{"formula": "Sc3 Zn5 (1 0 1)", "sg": "#139", "case": "top layer a half layer of Sc, then Zn and Sc", "xc": "r2SCAN", "isotropic part of the surface stress tensor (positive for tension) [N/m]": 2.1}
{"formula": "Ag1 Ba1 Sc1 Te3 (1 0 0)", "sg": "#11", "case": "top layer Ag, then Te", "xc": "r²SCAN+rVV10", "isotropic part of the surface stress tensor (positive for tension) [N/m]": 0.2}